Simulation summary

In-Ga-O in the amorphous phase (In:Ga at. ratio 1:5), Ga atom (bonded to 4 O; 3.68 Å from the defect) at interstitial H (charge -1; as H on metal; nearest metals Ga at 1.6 Å, Ga at 1.9 Å, Ga at 2.6 Å, Ga at 2.9 Å and Ga at 3.0 Å) / LAK on r2SCAN geometries (remark: such values missed their lab check; a learned potential made the glass; usually not the lowest form at this charge) / ⁷¹Ga QCC (C_Q): 9.5 MHz
am-Ga2O3, Ga atom (neighbours O at 1.84, 1.88, 1.96, 1.96 and 2.02 Å; nearest metal Ga at 2.97 Å; 2.41 Å from the defect) at interstitial H (charge +1; as a hydroxyl; nearest metals Ga at 2.4 Å, Ga at 2.4 Å, Ga at 2.5 Å, Ga at 2.5 Å and Ga at 2.6 Å) / HSE06 on r2SCAN geometries (remark: such values missed their lab check; a learned potential made the glass) / ⁷¹Ga QCC (C_Q): 16.5 MHz / electric field gradient asymmetry parameter: 0.65